First-principles data

DFT (r2SCAN) run on anatase (TiO₂), Zn-on-Ti substitution (Zn_Ti), charge 0 (remark: such values missed their lab check, which had only other elements; metastable, as the same atoms form a lower defect) finished: initial-state Ti 2p binding-energy shift from the perfect crystal (mean over 2 atoms 3.0 Å from the defect's centre, the lower in value of 2 sorts there) = -0.23 eV, initial-state Ti 2p binding-energy shift from the perfect crystal (one atom 3.0 Å from the defect's centre, the higher in value of 2 sorts there) = -0.17 eV, initial-state Ti 2p binding-energy shift from the perfect crystal (one atom 3.2 Å from the defect's centre) = -0.49 eV, initial-state Ti 2p binding-energy shift from the perfect crystal (one atom 3.7 Å from the defect's centre, the lower in value of 2 sorts there) = -0.28 eV, initial-state Ti 2p binding-energy shift from the perfect crystal (mean over 2 atoms 3.7 Å from the defect's centre, the higher in value of 2 sorts there) = -0.18 eV